DFT results

hexagonal K$_2$BrCl (P$\bar{6}$m2) was studied in MS0, where its mixing enthalpy with respect to P63/mmc KCl and P63/mmc KBr equals 9.904 meV atom⁻¹.